Calculated properties

r2SCAN meta-GGA gives Ta₂Mg₃N₄ in P2/m, No. 10 a volume of 11.5 Å³/atom.
r2SCAN meta-GGA gives CoTh₄C₃ in Pm-3m, No. 221 a net magnetic moment of 0.00 μB/atom.